Simulation summary

Crystal & Space group & Method & TDDFT absorption depth at 30.4 nm [nm] & TDDFT absorption depth at 58.4 nm [nm] & TDDFT reflectance at 30.4 nm [%] & TDDFT reflectance at 58.4 nm [%] \\
\hline
DyRh2Si2 & P4/nmm & r²SCAN & 14.3 & 13.6 & 1.82 & 10.6 \\
FeMnNiS$_4$ & Imma & r²SCAN & 52.3 & 11.4 & 0.30 & 16.9 \\
Ba$_2$MnSe$_3$ & Pnma & r²SCAN & 72.9 & 8.9 & 0.36 & 10.0 \\
B2 PdAl & Pm-3m & r²SCAN & 18.6 & 10.7 & 0.78 & 9.9 \\
LaMnSi$_2$ & Cmcm & r²SCAN & 53.6 & 16.6 & 0.60 & 3.12 \\
distrontium iridium tetroxide & I4/mmm & r²SCAN & 13.9 & 9.3 & 2.16 & 5.8 \\
Al$_5$La$_3$O$_{12}$ garnet & - & r²SCAN & 19.8 & 7.9 & 1.7 & 9 \\
full-Heusler Co$_2$MnSb & - & r²SCAN & 19.6 & 13.6 & 0.43 & 10.7 \\
AsBe$_2$P$_3$Si$_2$ & C2 & r²SCAN & 184.3 & 38.1 & 0.22 & 10.6 \\
AlP$_3$Si & Pnma & r²SCAN & 280.7 & 38.8 & 0.26 & 11.6 \\
Cu2Al2SeS3 & C2 & r²SCAN & 81.1 & 18.4 & 0.21 & 8.4 \\
Zr4CN3 & R-3m & r²SCAN & 6.8 & 8.2 & 8.58 & 21.5 \\
FeSi4P4 & P1 & r²SCAN & 119.9 & 26.5 & 0.33 & 16.8 \\
OsV & Pm$\bar{3}$m & r²SCAN & 17.0 & 5.0 & 0.60 & 27.6 \\
In$_6$O$_7$Si$_2$ & P$\bar{3}$ & r²SCAN & 20.7 & 14.2 & 0.36 & 3.51 \\
MgMnS$_4$Ti & Imma & r²SCAN & 46.8 & 15.3 & 0.10 & 10.7 \\
MnC6H2O4N2·2H2O & P-1 & r²SCAN & 22.3 & 9.6 & 0.74 & 6.68 \\
CuMnS$_4$Ti & Imma & r²SCAN & 33.2 & 11.9 & 0.18 & 15.6 \\
Ba$_2$BiIrO$_6$ & R$\bar{3}$ & r²SCAN & 18.4 & 5.1 & 1.12 & 15.9 \\
S$_3$SrV & Cmc2$_1$ & r²SCAN & 59.1 & 15.4 & 0.35 & 5.5 \\
O$_7$Si$_2$Tl$_6$ & P$\bar{3}$ & r²SCAN & 14.1 & 17.1 & 0.84 & 2.27 \\
IrO$_8$Ru$_3$ & Immm & r²SCAN & 12.2 & 6.4 & 1.85 & 12.3 \\
Pd5SnP & P4/mmm & r²SCAN & 9.7 & 8.2 & 1.99 & 11.7 \\
C$_2$NbU & R$\bar{3}$m & r²SCAN & 9.9 & 7.6 & 2.5 & 15.8 \\